Computed values

Task: estimate the r2SCAN+D3(BJ) result for SnSr2I6 (C2/m).
Answer: lowest optical phonon frequency at Γ (imaginary shown as negative) 19.55 1/cm

Task: estimate the LDA result for Hg3Cd2S2Te3 (R3m).
Answer: lowest optical phonon frequency at Γ (imaginary shown as negative) 16.46 1/cm

Q: What does WC give for MgCa2F6 (I4/mmm)?
A: The lowest optical phonon frequency at Γ (imaginary shown as negative) is -56.49 1/cm.

Task: estimate the r2SCAN result for HfRb2Cl6 (R-3).
Answer: lowest optical phonon frequency at Γ (imaginary shown as negative) 20.39 1/cm, average electronic part of the relative permittivity 2.766, n∞ (orientational average) 1.663 and extraordinary minus ordinary refractive index 0.000

Task: estimate the PBEsol result for Bi2HgCdAs2 (Pm).
Answer: lowest optical phonon frequency at Γ (imaginary shown as negative) 37.09 1/cm

Task: estimate the r2SCAN result for Ti3PbB (Pm-3m) (on the lattice of Ti3GaB).
Answer: lowest optical phonon frequency at Γ (imaginary shown as negative) 149.9 1/cm

Task: estimate the PBEsol result for Pd2LaBa (P4/mmm).
Answer: lowest optical phonon frequency at Γ (imaginary shown as negative) 43.62 1/cm, ab-plane electron-phonon resistivity at room temperature 25.39 uOhm cm, phonon-limited electrical resistivity ρc at room temperature 41.67 uOhm cm, electron-phonon coupling constant λ 0.431 and mean free path of electrons at room temperature 6.254 nm

Task: estimate the PBEsol result for Ga5RhLa (P4/mmm).
Answer: lowest optical phonon frequency at Γ (imaginary shown as negative) 71.25 1/cm, ab-plane electron-phonon resistivity at room temperature 16.53 uOhm cm, phonon-limited electrical resistivity ρc at room temperature 25.64 uOhm cm, electron-phonon coupling constant λ 0.413 and mean free path of electrons at room temperature 8.440 nm

Q: What does PBE0 give for CsCl-type KH (Pm-3m) (+2.4% biaxial strain in the (001) plane, other dimensions held)?
A: The lowest optical phonon frequency at Γ (imaginary shown as negative) is 342.5 1/cm.

Q: What does SevenNet-l3i5 (machine-learned potential) give for Sn8PtIr3 (Pm-3m)?
A: The lowest optical phonon frequency at Γ (imaginary shown as negative) is 46.99 1/cm.

Q: What does PBEsol give for Pb4SnS3Se2 (Imm2) (-2% biaxial strain in the (100) plane)?
A: The lowest optical phonon frequency at Γ (imaginary shown as negative) is -58.95 1/cm.

Q: What does r2SCAN give for HfK2H6 (P-62m) (+0.5% biaxial strain in the (0001) plane)?
A: The lowest optical phonon frequency at Γ (imaginary shown as negative) is 84.98 1/cm, the average electronic part of the relative permittivity is 3.516, the n∞ (orientational average) is 1.875 and the extraordinary minus ordinary refractive index is 0.179.

Q: What does r2SCAN give for InAl3P3Bi (P3m1) (at 1.5 GPa)?
A: The lowest optical phonon frequency at Γ (imaginary shown as negative) is 39.01 1/cm.

Q: What does PBEsol give for NaKH2 (R3m)?
A: The lowest optical phonon frequency at Γ (imaginary shown as negative) is 72.40 1/cm, the average electronic part of the relative permittivity is 3.087, the n∞ (orientational average) is 1.757 and the extraordinary minus ordinary refractive index is -0.017.

Q: What does HSE06 give for Cu4AgNb (F-43m)?
A: The lowest optical phonon frequency at Γ (imaginary shown as negative) is 92.71 1/cm.

Q: What does HSE06 give for Al3InAs2Sb2 (R3m) (+3% biaxial strain in the (0001) plane)?
A: The lowest optical phonon frequency at Γ (imaginary shown as negative) is 43.82 1/cm.